Calculated properties

According to RPBE//rev-vdW-DF2, the reaction Al(Me-amd)(C2H5)2* → Al(C2H5)2* + Me-amd* on Al/Cu-terminated η2-CuAl(001) (axes b < c < a) (Me-amd: N,N'-dimethylacetamidinate) (remark: this method puts whole depositions too far uphill) has a ΔE of reaction with adsorbates at infinite separation of -0.65 eV.
At the HSE06 at r²SCAN's lattice level, the N_i defect in gallium arsenide (charge 0, C2v symmetry, local vibrational mode: the 2nd highest of 3) shows a harmonic frequency calculated in the 64-atom host supercell with one k-point of 693 1/cm.
According to harmonic transition-state theory on rev-vdW-DF2, the reaction Cu(P(CH3)3)(acac)* → Cu(acac)* + P(CH3)3* on Al-terminated θ-CuAl2(001) precovered with 15.9 Al per nm² (1.83 nm² cell, acac: acetylacetonate) (remark: this method missed its lab check on clean surfaces' barriers; may be too fast, as any rise to the separated fragments isn't counted) has a log10 of the reactive sticking coefficient at 300 °C of 0.0.
At the HSE level, the Al_Si-Si_Hf associate in hafnon (hafnium silicate) (most favourable atomic arrangement for each defect charge) (remark: the pair may not be bound; the supercell may bias an open shell's anisotropy; not checked against measurements) shows an ε(-2/-3) − E_VBM at ΔV/V = -1.5% (hydrostatic) of 6.062 eV, an ε(-2/-3) − E_VBM at ΔV/V = +1.5% (hydrostatic) of 5.702 eV, a defect level E(-2/-3) − Ev, (001) biaxial strain of -2% of 6.305 eV, a defect level E(-2/-3) − Ev, (001) biaxial strain of +2% of 5.589 eV, a CTL (-2/-3) from the valence band edge at -1% strain, [100] uniaxial loading, most favourable orientation of 5.998 eV and a CTL (-2/-3) from the valence band edge at +1% strain, [100] uniaxial loading, most favourable orientation of 5.827 eV.
According to ωB97M-V//r²SCAN+rVV10, O3 adsorbed on hydroxylated α-Al2O3(0001), with 5.1 terminal OH and 5.1 bridging OH per nm² (coverage 0.73 × 10¹⁴ cm⁻², molecular state) (remark: not checked against measurements; a bond of the surface opens) has an energy of adsorption, negative when adsorption is favorable of -0.02 eV.
According to HSE06 on r²SCAN geometries, an O atom (bonded to 3 In and 1 Ga; 2.87 Å from the defect) at an O vacancy (charge +2; the missing O was bonded to 3 In; nearest metals In at 2.2 Å, In at 2.5 Å, In at 3.1 Å, Ga at 3.5 Å and In at 3.5 Å) in a-In–Ga–Zn–O with cation ratio In:Ga:Zn = 3:1:1 (remark: such values missed their lab check; a learned potential made the glass) has an oxygen-17 quadrupolar coupling C_Q of -3.29 MHz.
According to harmonic transition-state theory on RPBE//rev-vdW-DF2, MoOCl4* → MoCl4* + O* on Mo(110) precovered with 14.3 Zn/nm² (cell cross-section 1.12 nm^2) (remark: only an estimate, as no saddle converged; may be too fast, as any rise to the separated fragments isn't counted) has a lg(k_fwd/s⁻¹) at 200 °C of -5.7, a lg(k_fwd/s⁻¹) at 300 °C of -2.5, a lg(k_fwd/s⁻¹) at 400 °C of -0.2 and a log10 of the reactive sticking coefficient at 300 °C of -11.2.
According to HSE06 at r²SCAN's lattice, the B_In-H_i associate in indium phosphide (charge -1, C3v symmetry, local vibrational mode: the highest of 7 found about its light atoms, mainly a stretch of B-H) (remark: the defect has a further local mode, which wasn't calculated) has a harmonic frequency calculated in the 64-atom host supercell with one k-point of 2412 1/cm.
At the HSE06-D3//r²SCAN+rVV10 level, SiMe3Cl adsorbed on Ge(111), with one H on each top Ge atom (coverage 0.80 × 10¹⁴ cm⁻², molecular state) (remark: not checked against measurements) shows an energy of adsorption, negative when adsorption is favorable of -0.41 eV.
According to PBEsol on HSE06 geometries, the Au_Si-Bi_Si associate in silicon (charge -1, spin 1/2, about C1 symmetry, nucleus: Si with 3 Si at 2.32 to 2.36 Å and 1 Au at 2.37 Å, 3.91 Å from the atom with the most spin) (remark: the isotropic part lacks core polarization) has a Fermi-contact hyperfine coupling a for silicon-29 of -54.7 MHz and a ²⁹Si dipolar hyperfine coupling T (A∥ = a_iso + 2T) of -15.4 MHz.
At the G0W0@ωB97X-D3(BJ)//ωB97X-D3(BJ) level, gaseous GaH (name: gallium monohydride) shows an ionisation energy of occupied level 1, counted from the highest, degenerate levels grouped of 8.4 eV.
At the r²SCAN+rVV10 level, the reaction N-H* + InEt3 → N-InEt2* + C2H6 (first ligand exchange) on β-Si3N4(0001) with 6.0 NH2 and 6.0 NH per nm² (1.50 nm² cell) shows a calculated pre-reaction bandgap of the thin slab with surface states included of 3.70 eV, a calculated energy gap of the thin slab including surface states at the reaction's saddle point of 3.66 eV and a calculated E_gap (thin slab, incl. surface states, after reaction, any gas product removed) of 3.05 eV.